Calculated properties

AlGa₃O₆ in R3; DFT-PBEsol; mean electron effective mass: 0.27 m_e
BiSbSeTe₂, two-dimensional structure, uniaxially strained in-plane by +3%, normal to a shortest lattice vector; DFT-r2SCAN; mean electron effective mass: 0.11 m_e
rhombohedral BiAlO3 in R3c; DFT-r2SCAN; mean electron effective mass: 0.38 m_e
anti-Ruddlesden–Popper Ca₄As₂O, +2% strain applied along the [001] axis; DFT-PBEsol; mean electron effective mass: 0.26 m_e
YAlO₃ in R3̄c; WC; mean electron effective mass: 1.06 m_e
Ge₅SiN₈ in Pm, -1% strain applied along the [001] axis; DFT-PBE; mean electron effective mass: 0.28 m_e
GeBi₂Te₄, two-dimensional structure; DFT-r2SCAN; mean electron effective mass: 0.12 m_e
AlGaPAs in Pmc2₁, sheared by +1.2% between the [001] and [010] axes; DFT-PBEsol; mean electron effective mass: 0.23 m_e
Cd2SnGeO6 in R3; DFT-PBEsol; mean electron effective mass: 0.19 m_e
KAuS in Cmcm, -1.6% uniaxial strain along [001]; DFT-r2SCAN; mean electron effective mass: 0.47 m_e
AlNbC₂ in P6₃mc, constrained to the GaNbC₂ lattice; PBEsol+SOC; mean electron effective mass: 0.35 m_e
Sc₃Al₂BN₆ in Cm; DFT-PBEsol; mean electron effective mass: 0.84 m_e
CdZnW₂O₈ in P2, +3% strain applied along the [010] axis; DFT (LDA); mean electron effective mass: 1.59 m_e
cubic Cs₃Sb, -1% strain applied along the [110] axis; PBE+rVV10L; mean electron effective mass: 0.14 m_e
AlB5N6 in Cm, +0.8% biaxial strain in the (001) plane; GFN1-xTB (tight binding) (remark: doubtful); mean electron effective mass: 1.80 m_e
Cd₃S₂Se in P3m1; DFT-PBEsol; mean electron effective mass: 0.09 m_e
InHF₂ in P4/mmm; DFT-r2SCAN; mean electron effective mass: 0.32 m_e
Pb2AlNbO6 in P4/mmm; DFT-PBE (remark: doubtful); mean electron effective mass: 0.42 m_e
Bi₂InSbSe₆ in R3m; r2SCAN+rVV10; mean electron effective mass: 0.17 m_e
GaScAl₂O₆ in R3, -1.6% (112̄0) biaxial strain; DFT-PBE; mean electron effective mass: 0.46 m_e
Pb₂Cd₂SnSe₅ in R3m; TPSS; mean electron effective mass: 0.17 m_e
SrCaTe2 in P4/mmm; WC (remark: doubtful); mean electron effective mass: 0.35 m_e
MoSSe in P6̄m2, (0001) plane strained biaxially by -2.25%, remaining dimensions unchanged; PBE+D3(BJ); mean electron effective mass: 0.46 m_e
ZrSe₂, two-dimensional structure; DFT-PBE; mean electron effective mass: 0.37 m_e